Computed values

Q: What does PBEsol on r²SCAN geometries give for Sb on Ti's site in amorphous TiN (mean over sites) (remark: not checked against measurements; a learned potential made the glass; only 1 site gave a value; sites were chosen for an easy hop of the host's atom)?
A: The E_b(solute–V_Ti), neighbouring pair, positive for attraction is 0.61 eV and the relative activation energy for vacancy hopping vs Ti (barrier difference less binding) is -1.50 eV.

Q: What does RPBE on r²SCAN geometries give for Nb on Ti's site in amorphous Ti47N33O20 (mean over sites) (remark: not checked against measurements; a learned potential made the glass; sites were chosen for an easy hop of the host's atom)?
A: The E_b(solute–V_Ti), neighbouring pair, positive for attraction is -0.05 eV, the migration energy for exchange with a neighbouring Ti vacancy is 1.17 eV and the relative activation energy for vacancy hopping vs Ti (barrier difference less binding) is 0.28 eV.